According to SevenNet-l3i5 (machine-learned potential), YB6 (yttrium hexaboride) in Pm-3m has an energy of formation of -0.41 eV/atom.
According to LAK, LiAg2Sn in Pm-3m (remark: doubtful: it includes the strain energy of another functional's geometry) has an energy of formation of -0.01 eV/atom.
According to r²SCAN, Y4Sc2InGaN8 in Pm (remark: doubtful: it includes the strain energy of another functional's geometry) has an energy of formation of -1.51 eV/atom.
At the AM05 level, Y3TaO7 in Cmcm (remark: doubtful: it includes the strain energy of another functional's geometry) shows an energy of formation of -3.50 eV/atom.
According to GGA-PBE, WVO4 in P21/c has an energy of formation of -2.14 eV/atom.
At the GGA-PBEsol level, Cu2ZnHfO4 in P-3m1 shows an energy of formation of -1.50 eV/atom.
According to rVV10, MoPtSe4 in P-6m2 has an energy of formation of -0.21 eV/atom.
At the r²SCAN level, YSc2In2N5 in R3m shows an energy of formation of -1.24 eV/atom.